{"formula": "O₂Pr₂Te", "sg": "I4/mmm, no. 139", "xc": "r2SCAN", "mass per unit volume [g/cm³]": 6.68, "E_compound − E_competing phases [meV per atom]": -183}
{"formula": "Ag₁₅Al₁₆InS₈Se₂₄", "sg": "P1, no. 1", "xc": "HSEsol", "mass per unit volume [g/cm³]": 4.81, "E_compound − E_competing phases [meV per atom]": 30}
{"formula": "Sc12Co4IrSn", "sg": "Immm", "xc": "r2SCAN", "mass per unit volume [g/cm³]": 5.14, "E_compound − E_competing phases [meV per atom]": 2, "cohesive energy of the solid [eV per atom]": 4.72, "electronic DOS g(EF) [per eV per atom]": 0.55}
{"formula": "CuSn2As3", "sg": "I-4m2", "xc": "r²SCAN+rVV10", "mass per unit volume [g/cm³]": 5.71, "E_compound − E_competing phases [meV per atom]": 60, "cohesive energy of the solid [eV per atom]": 3.41, "electronic DOS g(EF) [per eV per atom]": 0.11}
{"formula": "CoGe₆Sc₂", "sg": "Amm2, no. 38", "xc": "r2SCAN", "mass per unit volume [g/cm³]": 6.15, "E_compound − E_competing phases [meV per atom]": 64, "cohesive energy of the solid [eV per atom]": 4.38, "electronic DOS g(EF) [per eV per atom]": 0.41}
{"formula": "Hf2ZrTi2Os5Ir5Al5", "sg": "C2", "xc": "r2SCAN", "mass per unit volume [g/cm³]": 14.44, "E_compound − E_competing phases [meV per atom]": 16, "cohesive energy of the solid [eV per atom]": 7.00}
{"formula": "ThSi", "sg": "Fm-3m", "xc": "r²SCAN+rVV10", "mass per unit volume [g/cm³]": 7.86, "E_compound − E_competing phases [meV per atom]": 35, "cohesive energy of the solid [eV per atom]": 6.28, "electronic DOS g(EF) [per eV per atom]": 0.27, "experiment": "ThSi (Pnma): density 8.92 g/cm³ (theoretical density)"}
{"formula": "NaMg2Zr2TaN6", "sg": "Fddd", "xc": "r2SCAN", "mass per unit volume [g/cm³]": 6.35, "E_compound − E_competing phases [meV per atom]": 51, "cohesive energy of the solid [eV per atom]": 5.79}
{"formula": "Cs₂GeSe₂Te", "sg": "C2/m, no. 12", "xc": "r²SCAN+rVV10", "mass per unit volume [g/cm³]": 4.42, "E_compound − E_competing phases [meV per atom]": 13, "cohesive energy of the solid [eV per atom]": 3.23}
{"formula": "Al₅N₃O₃", "sg": "Pmm2, no. 25", "xc": "r2SCAN", "mass per unit volume [g/cm³]": 3.01, "E_compound − E_competing phases [meV per atom]": 117, "cohesive energy of the solid [eV per atom]": 5.99}
{"formula": "La₁₇PaSi₁₈Zn₁₈", "sg": "P-62m, no. 189", "xc": "r2SCAN", "mass per unit volume [g/cm³]": 5.87, "E_compound − E_competing phases [meV per atom]": 9, "cohesive energy of the solid [eV per atom]": 4.10, "electronic DOS g(EF) [per eV per atom]": 0.55}
{"formula": "Au₃Zn", "sg": "Cmce, no. 64", "xc": "r2SCAN", "mass per unit volume [g/cm³]": 16.39, "E_compound − E_competing phases [meV per atom]": -19, "cohesive energy of the solid [eV per atom]": 3.08, "electronic DOS g(EF) [per eV per atom]": 0.20}
{"formula": "GaTe₂Tl", "sg": "C2/c, no. 15", "xc": "r²SCAN+rVV10", "mass per unit volume [g/cm³]": 6.64, "E_compound − E_competing phases [meV per atom]": 39, "cohesive energy of the solid [eV per atom]": 3.00}
{"formula": "BaKO₄V", "sg": "Pnma, no. 62", "xc": "r2SCAN", "mass per unit volume [g/cm³]": 4.07, "E_compound − E_competing phases [meV per atom]": -27, "cohesive energy of the solid [eV per atom]": 5.58}
{"formula": "Co₂FeSi₃", "sg": "Pnma, no. 62", "xc": "r2SCAN", "mass per unit volume [g/cm³]": 6.16, "E_compound − E_competing phases [meV per atom]": 98, "cohesive energy of the solid [eV per atom]": 5.01, "electronic DOS g(EF) [per eV per atom]": 0.32}
{"formula": "HfPd₂Ru₂Zr₂", "sg": "I4/mmm, no. 139", "xc": "r2SCAN", "mass per unit volume [g/cm³]": 10.75, "E_compound − E_competing phases [meV per atom]": 34, "cohesive energy of the solid [eV per atom]": 6.26, "electronic DOS g(EF) [per eV per atom]": 0.41}
{"formula": "Al₂CTh₃", "sg": "I4/mmm, no. 139", "xc": "r2SCAN", "mass per unit volume [g/cm³]": 8.47, "E_compound − E_competing phases [meV per atom]": 352, "cohesive energy of the solid [eV per atom]": 5.48, "electronic DOS g(EF) [per eV per atom]": 0.85}
{"formula": "CaLa2SnO6", "sg": "P21/c", "xc": "r²SCAN+rVV10", "mass per unit volume [g/cm³]": 6.23, "E_compound − E_competing phases [meV per atom]": -11, "cohesive energy of the solid [eV per atom]": 6.29}
{"formula": "Ni₂Si₃Tb", "sg": "I4/mmm, no. 139", "xc": "r2SCAN", "mass per unit volume [g/cm³]": 6.64, "E_compound − E_competing phases [meV per atom]": 45, "electronic DOS g(EF) [per eV per atom]": 0.42}
{"formula": "As₅Co₈Ge₃", "sg": "Pm, no. 6", "xc": "r2SCAN", "mass per unit volume [g/cm³]": 8.51, "E_compound − E_competing phases [meV per atom]": 0, "electronic DOS g(EF) [per eV per atom]": 0.21}
{"formula": "Ba3BiO5", "sg": "Cm", "xc": "r²SCAN+rVV10", "mass per unit volume [g/cm³]": 6.90, "E_compound − E_competing phases [meV per atom]": 20, "cohesive energy of the solid [eV per atom]": 5.01}
{"formula": "Sr2MgCdAs2Se", "sg": "R3m", "xc": "r2SCAN", "mass per unit volume [g/cm³]": 4.76, "E_compound − E_competing phases [meV per atom]": -3, "cohesive energy of the solid [eV per atom]": 3.47}
{"formula": "TiNb2Mo2Tc2", "sg": "I4/mmm", "xc": "r2SCAN", "mass per unit volume [g/cm³]": 9.30, "cohesive energy of the solid [eV per atom]": 6.27, "electronic DOS g(EF) [per eV per atom]": 0.331}
{"formula": "Sc6Pd6CuAl16", "sg": "Fm-3m", "xc": "r2SCAN", "mass per unit volume [g/cm³]": 4.84, "E_compound − E_competing phases [meV per atom]": 67, "cohesive energy of the solid [eV per atom]": 4.46, "electronic DOS g(EF) [per eV per atom]": 0.64}
{"formula": "S₃₆TiW₁₇", "sg": "P-6m2, no. 187", "xc": "vdW-DF3-opt2", "mass per unit volume [g/cm³]": 7.45, "E_compound − E_competing phases [meV per atom]": 16}
{"formula": "BrLa₅O₃Re₂Sb₂Si₂", "sg": "P4/nmm, no. 129", "xc": "r²SCAN+rVV10", "mass per unit volume [g/cm³]": 7.62, "E_compound − E_competing phases [meV per atom]": 69, "cohesive energy of the solid [eV per atom]": 6.16, "electronic DOS g(EF) [per eV per atom]": 0.44}
{"formula": "Cu₃PS₂Se₂", "sg": "Fmm2, no. 42", "xc": "r2SCAN", "mass per unit volume [g/cm³]": 4.92, "E_compound − E_competing phases [meV per atom]": 17, "cohesive energy of the solid [eV per atom]": 3.53}
{"formula": "HgO₃₂Sr₂₃Zr₄", "sg": "Amm2, no. 38", "xc": "r2SCAN", "mass per unit volume [g/cm³]": 4.90, "E_compound − E_competing phases [meV per atom]": 37, "cohesive energy of the solid [eV per atom]": 5.66}
{"formula": "HfLuN₄Ta", "sg": "P2₁, no. 4", "xc": "r2SCAN", "mass per unit volume [g/cm³]": 11.71, "E_compound − E_competing phases [meV per atom]": -24, "cohesive energy of the solid [eV per atom]": 7.13}
{"formula": "Lu₃O₆Sc", "sg": "R-3, no. 148", "xc": "r2SCAN", "mass per unit volume [g/cm³]": 8.44, "E_compound − E_competing phases [meV per atom]": 51, "cohesive energy of the solid [eV per atom]": 7.22}
{"formula": "CoRuTe₄", "sg": "P2₁/c, no. 14", "case": "spin-unpolarized", "xc": "r2SCAN", "mass per unit volume [g/cm³]": 8.59, "cohesive energy of the solid [eV per atom]": 3.56, "electronic DOS g(EF) [per eV per atom]": 0.648}
{"formula": "Nb₄Rh₁₇Te₄", "sg": "Amm2, no. 38", "xc": "r2SCAN", "mass per unit volume [g/cm³]": 10.16, "E_compound − E_competing phases [meV per atom]": 23, "cohesive energy of the solid [eV per atom]": 5.60, "electronic DOS g(EF) [per eV per atom]": 0.53}